1. tetragonal Co4Nb2V3Hf3 (space group No. 139): DFT (PBEsol) (remark: doubtful) excess enthalpy over a mechanical mixture of P4/mmm V3NbCo2 and P4/mmm Hf3NbCo2 60.66 meV/atom